First-principles data

Formula, Space group, Case, Method, Remark, Result, experiment
Cu₂PtAgIr₈, "Imm2, #44", -, GAM, -, formation energy 0.3 eV/atom, -
KH₃O₂, "P2₁/c, #14", "neutral missing O atom (6-fold site), supercell of 24 atoms", HSE06, -, mean outward shift of the defect site's first shell of neighbours -0.825 Å; largest shift of a host atom 1.332 Å, -
AlGaS2F2, Pm, -, HSE06+D3, -, calculated band gap 5.0 eV, -
InHBr, C2/m, -, HSE03, -, calculated band gap 2.3 eV, -
ScHf2Pt9, P4/mmm, "W substituting for Hf, 1 in 8", r2SCAN, -, density of states within about 0.4 eV of the Fermi level 0.295 states/eV per atom, -
Ga₂Rh₂Sr, "P4/nmm, #129", -, optB88-vdW, doubtful: it includes the strain energy of another functional's geometry, formation energy -0.6 eV/atom, -
AlRhIrCa₂, "Imm2, #44", -, PBEsol, -, bulk modulus 92 GPa, -
Mn3Fe4, I4/mmm, "(101) surface, 8.2 Å film", r²SCAN+rVV10, doubtful: it includes the strain energy of another functional's geometry, surface energy 1.9 J/m2, -
RhIrFeSc, "F4̄3m, #216", -, BEEF-vdW, doubtful: it includes the strain energy of another functional's geometry, formation energy -0.5 eV/atom, -
CuAg, "P4/nmm, #129", "(100) slab, 8.5 Å slab", HISS, -, work function 4.2 eV, -
NbHf₄N₄, "I4/m, #87", -, LDA, -, density of states within about 0.4 eV of the Fermi level 0.343 states/eV per atom, -
Fe₅Si₃, "Im3̄m, #229", -, WC, -, magnetic moment 0.5 μB/atom, "Fe5Si3 (D8_8 (Mn5Si3 type), P63/mcm): saturation moment per atom 0.606 μB (0 K)"
ZnAs₂, "P4₃2₁2, #96", -, r2SCAN, -, calculated smallest direct gap 1.361 eV, ZnAs2 (P21/c): band gap 0.9 eV (298 K)
Mo₂W₃Ta₂, -, "(101̄1) surface slab, thickness ≈ 11 Å, indices referred to the ordered cell, Nb substituted for the outermost Ta", PBEsol, -, work function 3.9 eV, -
ordered Sn₀.₀₆₂₅Ge₀.₈₇₅Si₀.₀₆₂₅, "P3m1, #156", "neutral missing Ge atom (site 3 of 14), supercell of 64 atoms", PBEsol, -, calculated gap between filled and empty levels 0.000 eV, -
AgNCO, R-3, "neutral C vacancy, 24-atom cell", r²SCAN+D4, -, net spin moment of the cell 2 μB; largest spin moment on one atom 0.510 μB, -
AuRuTa, "I4mm, #107", "(110) slab, 7.0 Å slab", HSE06, -, calculated band gap 0.0 eV, -
SnCs₂Cl₆, "P3̄m1, #164", -, PBEsol, -, lowest optical phonon at the zone centre (negative if imaginary) 39.66 cm⁻¹, -
Ag2CuPSe4, I-4, "As substituting for P, 1 in 5", HSE06, -, calculated widest gap near the Fermi level 1.036 eV; calculated gap between filled and empty levels 1.036 eV, -
AgPd₂Mg₇, "P3m1, #156", -, PBEsol, -, density of states within about 0.2 eV of the Fermi level 0.411 states/eV per atom, -
Zn5S2Se3, Cm, "As substituting for Se (site 2 of 3), 1 in 9", HSE06, doubtful: it includes the strain energy of another functional's geometry, substitution energy 2.5 eV, -
WTi2VO8, Cmmm, -, PBEsol, not the ground state, density of states within about 0.4 eV of the Fermi level 0.492 states/eV per atom; spin polarisation near the Fermi level 40.95 %; shear modulus (Hill average) 103.4 GPa; Young's modulus (Hill average) 268.9 GPa; largest spin moment on one atom 1.471 μB; Poisson's ratio (Hill average) 0.300, -
Cu₂GeS₂Se, "Imm2, #44", -, WC, -, density of states within about 0.4 eV of the Fermi level 0.111 states/eV per atom, -
Pt₂La₅, "C2/c, #15", "(001) slab, 7.2 Å slab", SG4, doubtful: it includes the strain energy of another functional's geometry, surface energy 1.0 J/m2, -